InAl4Sb5 [Imm2] / DFT (r2SCAN) / reciprocal of the direction-averaged inverse hole effective mass: 0.203 m_e
FNbO$_3$Tl$_2$ [I4mm] / DFT (PBEsol) / reciprocal of the direction-averaged inverse hole effective mass: 0.888 m_e
GeLi$_2$S$_2$Se$_2$Zn [Fmm2] / DFT (r2SCAN) (remark: doubtful) / reciprocal of the direction-averaged inverse hole effective mass: 0.895 m_e
ordered In$_{0.125}$Ga$_{0.125}$Al$_{0.75}$Sb [Cm] / optPBE-vdW / reciprocal of the direction-averaged inverse hole effective mass: 0.157 m_e
O$_6$TaTiY [P-31c] / DFT (PBEsol) (remark: doubtful) / reciprocal of the direction-averaged inverse hole effective mass: 1.746 m_e
ordered Ga$_{0.6}$Al$_{0.4}$P$_{0.8}$Sb$_{0.2}$ [Imm2], +4.5% biaxial strain in the (001) plane, other dimensions held / OFR2 / reciprocal of the direction-averaged inverse hole effective mass: 0.210 m_e
Br$_3$I$_3$K$_2$S [Fmm2], +2.4% biaxial strain in the (001) plane / DFT (PBEsol) (remark: doubtful) / reciprocal of the direction-averaged inverse hole effective mass: 0.741 m_e
NbO$_8$SiSrV [P3] / DFT (PBEsol) (remark: doubtful) / reciprocal of the direction-averaged inverse hole effective mass: 2.089 m_e
C$_{26}$H$_{26}$Br$_2$N$_2$S$_3$ [P-1] / MS0 (remark: doubtful) / reciprocal of the direction-averaged inverse hole effective mass: 7.372 m_e
CsHI$_2$ [I4/mcm] / r2SCAN+SOC / reciprocal of the direction-averaged inverse hole effective mass: 0.813 m_e
paraelectric Al$_2$BaO$_4$ / hybrid DFT (HSE06) (remark: doubtful) / reciprocal of the direction-averaged inverse hole effective mass: 3.003 m_e
ordered Zn$_{0.6}$Hg$_{0.4}$S$_{0.8}$Se$_{0.2}$ [I-4m2] / v2-sregTM / reciprocal of the direction-averaged inverse hole effective mass: 0.252 m_e